Computed values

According to r2SCAN+D3(BJ)-ATM, cubic barium yttrium oxide BaY₂O₄ (Fd3̄m) has a lowest q = 0 optical phonon frequency ν_opt (minus sign if imaginary) of 110.2 cm⁻¹, an average high-frequency dielectric constant of 3.656, a long-wavelength index of refraction (isotropic average) of 1.912 and an extraordinary minus ordinary refractive index of 0.000.
At the DFT (PBEsol) level, trigonal sodium indium selenide NaInSe₂ (P3̄m1) ((0001) plane strained biaxially by -1%) shows a lowest q = 0 optical phonon frequency ν_opt (minus sign if imaginary) of 103.1 cm⁻¹.